Crystal & Case & Method & Remark & ΔE$_{f}$ (charge +1) [eV] \\
\hline
one F atom replacing one O atom in a-InGaZnO$_{4}$ at a reduced density of 5.24 g/cm³ & n-type limit (E$_{F}$ at the CBM), chemical potentials set by ½F$_{2}$ and ½O$_{2}$, original first shell of the O site: Ga at 1.82 Å, In at 2.15 and 2.19 Å & HSE06 (relaxed in HSE06) & a learned potential made the glass; not checked against measurements; one site in one model & -0.82 \\